{"formula": "trigonal NaTlMgBr₆ (sodium thallium magnesium bromide)", "sg": "P3̄1c", "xc": "r2SCAN+rVV10", "electrons per atom (filled shells, Tl 6s)": 1.1, "band centre from the valence band top (filled shells, Tl 6s) [eV]": -5.52, "electrons per atom (filled shells, Tl 6p)": 1.4, "electrons per atom (filled shells, Br 4p)": 5.5, "band centre from the valence band top (filled shells, Br 4p) [eV]": -1.26}
{"formula": "cubic Fr₂NaAcI₆ (francium sodium actinium iodide)", "sg": "Fm3̄m", "xc": "r2SCAN+rVV10", "electrons per atom (filled shells, Ac 6d)": 1.9, "electrons per atom (filled shells, Ac 5f)": 0.5, "band centre from the valence band top (filled shells, Ac 5f) [eV]": -1.47, "electrons per atom (filled shells, I 5p)": 5.5, "band centre from the valence band top (filled shells, I 5p) [eV]": -0.99}
{"formula": "Cs3HgBr5", "sg": "Pnma", "xc": "r2SCAN+rVV10", "electrons per atom (filled shells, Cs 5p)": 6.0, "band centre from the valence band top (filled shells, Cs 5p) [eV]": -6.72, "electrons per atom (filled shells, Hg 5d)": 10, "band centre from the valence band top (filled shells, Hg 5d) [eV]": -5.67, "electrons per atom (filled shells, Br 4p)": 5.7, "band centre from the valence band top (filled shells, Br 4p) [eV]": -1.04}
{"formula": "triclinic C₁₃H₉ClN₄OS", "sg": "P1̄", "xc": "r2SCAN+rVV10", "electrons per atom (filled shells, N 2p)": 3.4, "band centre from the valence band top (filled shells, N 2p) [eV]": -3.64, "electrons per atom (filled shells, S 3p)": 3.8, "band centre from the valence band top (filled shells, S 3p) [eV]": -3.00, "electrons per atom (filled shells, Cl 3p)": 5.1, "band centre from the valence band top (filled shells, Cl 3p) [eV]": -3.07}
{"formula": "tetragonal Al₂AsSe₄", "sg": "P4/nnc", "xc": "r2SCAN+rVV10", "electrons per atom (filled shells, Al 3p)": 1.7, "electrons per atom (filled shells, As 4s)": 1.9, "band centre from the valence band top (filled shells, As 4s) [eV]": -9.73, "electrons per atom (filled shells, As 4p)": 2.8, "electrons per atom (filled shells, Se 4p)": 4.5, "band centre from the valence band top (filled shells, Se 4p) [eV]": -2.40}
{"formula": "C14H18O12S2Zn", "sg": "P-1", "xc": "r2SCAN+rVV10", "electrons per atom (filled shells, Zn 3d)": 10, "band centre from the valence band top (filled shells, Zn 3d) [eV]": -4.42, "electrons per atom (filled shells, H 1s)": 0.5, "band centre from the valence band top (filled shells, H 1s) [eV]": -6.78, "electrons per atom (filled shells, C 2p)": 2.6, "band centre from the valence band top (filled shells, C 2p) [eV]": -5.01}
{"formula": "orthorhombic Cr₂S₂BrCl", "sg": "Pmm2", "xc": "r2SCAN+rVV10", "electrons per atom (filled shells, Cr 3d)": 4.6, "band centre from the valence band top (filled shells, Cr 3d) [eV]": -2.26, "electrons per atom (filled shells, S 3p)": 4.6, "band centre from the valence band top (filled shells, S 3p) [eV]": -3.10, "electrons per atom (filled shells, Br 4p)": 5.3, "band centre from the valence band top (filled shells, Br 4p) [eV]": -2.57}
{"formula": "Ti2Bi3Sb", "sg": "Fmm2", "xc": "r2SCAN", "electrons per atom (filled shells, Sb 5s)": 1.7, "band centre from the Fermi level (filled shells, Sb 5s) [eV]": -9.40, "electrons per atom (filled shells, Sb 5p)": 3.5, "band centre from the Fermi level (filled shells, Sb 5p) [eV]": -3.06}
{"formula": "monoclinic Pd-Cu-Sn compound PdCuSn₂", "sg": "P2₁/m", "xc": "r2SCAN", "electrons per atom (filled shells, Sn 5p)": 2.6, "band centre from the Fermi level (filled shells, Sn 5p) [eV]": -3.51}
{"formula": "Ni2In-type MnCoSi", "xc": "r2SCAN", "electrons per atom (filled shells, Mn 3d)": 5.7, "band centre from the Fermi level (filled shells, Mn 3d) [eV]": -3.09, "electrons per atom (filled shells, Co 3d)": 8.0, "band centre from the Fermi level (filled shells, Co 3d) [eV]": -2.11, "electrons per atom (filled shells, Si 3p)": 3.2, "band centre from the Fermi level (filled shells, Si 3p) [eV]": -4.59}
{"formula": "tetragonal Ta₄NiP (tantalum nickel phosphide)", "sg": "P4/mcc", "xc": "r2SCAN", "electrons per atom (filled shells, Ta 5d)": 4.1, "band centre from the Fermi level (filled shells, Ta 5d) [eV]": -2.47, "electrons per atom (filled shells, Ni 3d)": 8.7, "band centre from the Fermi level (filled shells, Ni 3d) [eV]": -2.95, "electrons per atom (filled shells, P 3p)": 3.5, "band centre from the Fermi level (filled shells, P 3p) [eV]": -5.77}
{"formula": "Y3MnGa3", "sg": "C2/m", "xc": "r2SCAN", "electrons per atom (filled shells, Y 4d)": 2.0, "band centre from the Fermi level (filled shells, Y 4d) [eV]": -1.60, "electrons per atom (filled shells, Mn 3d)": 5.5, "band centre from the Fermi level (filled shells, Mn 3d) [eV]": -3.03, "electrons per atom (filled shells, Ga 4s)": 1.2, "band centre from the Fermi level (filled shells, Ga 4s) [eV]": -6.26}